Crystal  Symmetry  Case  Functional  Remark  Result
monoclinic HfO2  P21/c  La on Hf's site next to S on O's site, charge +1, on the O site with 3 Hf at 2.04 to 2.14 Å  r2SCAN  -  partial charge q from Bader analysis of one O atom 2.9 Å away from the defect center, the higher in signed value of 2 types there -1.18 e; Bader charge of one O atom 3.2 Å from the defect center -1.31 e; Bader charge of one O atom 3.3 Å from the defect center -1.35 e; Bader charge of one O atom 3.8 Å from the defect center -1.34 e; Bader charge of one Hf atom 3.9 Å from the defect center 2.62 e; mean Bader charge on 2 O atoms at 3.9 Å from the defect centre -1.34 e
Si(111) slab with every first-layer Si singly terminated by H  -  O atom (in ClOS; bonded to S, and to Si of the surface) of reacted SOCl2 (split into ClOS (on Si) and Cl (on Si)), surface coverage 0.87 nm⁻²  r2SCAN ΔSCF on r2SCAN+rVV10 geometries  its lab check passed, but had no case like this; other products may be lower  BE(O 1s) relative to E<sub>vac</sub> of the surface prior to adsorption (single-line experimental calibration) 536.74 eV
the reaction Ru(CO)4* → Ru(CO)3* + CO* on Ru(0001) precovered with 7.9 CO per nm²  -  1.02 nm² cell  harmonic transition-state theory on r2SCAN+rVV10//rev-vdW-DF2  the same calculation in rev-vdW-DF2 missed its lab check on clean surfaces' barriers; a ligand is bound by another atom than usual; only an estimate, as no saddle converged; may be too fast, as any rise to the separated fragments isn't counted  log10 k<sub>f</sub>(200 °C) in s⁻¹ 9.4; log10 k<sub>f</sub>(300 °C) in s⁻¹ 9.9; log10 k<sub>f</sub>(400 °C) in s⁻¹ 10.3
SiC  P63mc  6H polytype, in shear on (10-10) along [-12-10], other stresses relaxed  HSE06 on r2SCAN geometries  the same calculation in r2SCAN missed its lab check  ideal shear strength (estimated at the r2SCAN peak strain) 38.1 GPa
Hf  P63/mmc  Sn migration by the vacancy mechanism, on Hf's site, paired with a vacancy of Hf  optB86b-vdW on r2SCAN geometries  the same calculation in r2SCAN missed its lab check on differences between solutes  activation energy for diffusion including vacancy formation, thermal equilibrium vacancies 3.13 eV; extrinsic diffusion activation energy (fixed vacancy concentration) 0.81 eV
dissociation of adsorbed Al(dmap)Cl2 into adsorbed AlCl2 and adsorbed dmap on Al-terminated Ni2Al3(10-11)  -  dmap: 1-dimethylamino-2-propoxide  optB88-vdW//rev-vdW-DF2  the same calculation in rev-vdW-DF2 missed its lab check; DFT didn't follow the whole path  E<sub>TS</sub> − E<sub>IS</sub>, with the adsorbed reactant as initial state 1.16 eV; TS energy vs. gas-phase reactant -1.04 eV
gaseous AlBr3(OMe2)  -  name: tribromo(dimethyl ether)aluminium  binary-encounter-Bethe (BEB) theory on G0W0 levels//ωB97X-D3(BJ)  not checked against measurements  total electron ionization cross section at 100 eV 21.8 Å²; total electron ionization cross section at 200 eV 16.6 Å²; total electron ionization cross section at 500 eV 9.45 Å²; total electron ionization cross section at 1000 eV 5.65 Å²
amorphous ZrO<sub>2</sub> on an amorphous SiO<sub>2</sub> substrate  -  Zr atom (bonded to 1 H at 1.81 Å and 5 O at 2.06 to 2.31 Å; bonded to the added H; 1.0 Å into the amorphous ZrO2 from the interface) at interstitial H (charge -1; 0.4 Å into the amorphous SiO2 from the interface) in a stack  r2SCAN ΔSCF on HSE06 geometries  atoms' shifts narrowly missed their lab check; one small model of the interface; includes a wider rearrangement of the stack  Zr 3d chemical shift from the average binding energy in the bulk-like region of the amorphous ZrO<sub>2</sub> in the absence of the defect -0.39 eV
α-cristobalite SiO2(101) with 4.9 single silanols per nm²  -  reaction O-SbCl2* + H2O + H2O → O-SbCl(OH)* + HCl + H2O (co-reactant's ligand exchange; following O-H* + SbCl3 → O-SbCl2* + HCl; the grafted Sb is bonded to one O of the surface), 1.63 nm² cell  ωB97M-V//r2SCAN+rVV10 with a CCSD(T) cluster correction  not checked against measurements  E<sub>ads</sub> of both co-adsorbed molecules before reaction (negative if bound) -1.15 eV; E<sub>rxn</sub> (separated products vs. separated reactants) 0.53 eV; reaction energy from separated reactants to adsorbed products, before desorption -0.56 eV; total E<sub>des</sub> of the two product gases 1.09 eV
tetragonal HfO<sub>2</sub>:Sc,V (P42/nmc, 3.12% Sc and 3.12% V relative to all cations)  -  relaxed lattice parameters and positions (zero stress), one Hf<sub>30</sub>ScVO<sub>64</sub> SQS, no configurational averaging  HSE06 on r2SCAN+rVV10 geometries  the same calculation in r2SCAN+rVV10 missed its lab check  E − E_Pca2_1 38.5 meV per formula unit
reaction AlCpI2* → AlI2* + (Cp)* on Al/Rh-terminated RhAl(110)  -  -  r2SCAN+rVV10//rev-vdW-DF2  the same calculation in rev-vdW-DF2 missed its lab check; the barrier may be far too high, as the path may not begin at the reactant's lowest pose; only an estimate, as no saddle converged  TS energy vs. gas-phase reactant -3.16 eV
transition state of the gas-phase insertion NbH3Cp2 + SiF2 → NbH2(SiHF2)Cp2  -  along the singlet reaction coordinate  ωB97X-D3(BJ)  -  imaginary-mode wavenumber (magnitude) 220 cm^-1; Hirshfeld fragment charge (first reactant) 0.31 e